First-principles data

Q: What does r2SCAN give for Mg3CoRh2Sn3 (space group P-62m)?
A: The spectral extent of optical hyperbolicity is 0.00 eV and the mean imaginary dielectric constant ε₂ due to interband transitions at wavelengths of 800 to 2500 nm is 41.

Task: estimate the r2SCAN result for Mg8Au2Ga3 (space group Cmmm).
Answer: spectral extent of optical hyperbolicity 0.00 eV and mean imaginary dielectric constant ε₂ due to interband transitions at wavelengths of 800 to 2500 nm 65